1. Ruddlesden–Popper Na₂La₂Ti₃O₁₀: r2SCAN formation energy -3.30 eV/atom
2. tetragonal CoCu (I4₁/amd, no. 141): PBE volume 11.4 Å³/atom